Simulation summary

low-density a-InGaZnO<sub>4</sub> (ρ = 4.75 g/cm³), O atom (bonded to 2 In and 1 Ga; 1.91 Å from the defect) at interstitial H (charge -1; as a hydroxyl; nearest metals Zn at 2.4 Å, In at 2.6 Å, In at 2.6 Å, In at 2.9 Å and Zn at 3.2 Å)
functional: HSE06 on r2SCAN geometries
remark: such values missed their lab check; a learned potential made the glass; it may ionize in a larger cell; metals trap two of the electrons, and in HSE06 such forms are almost never as stable as charge +1
C_Q(¹⁷O): 4.77 MHz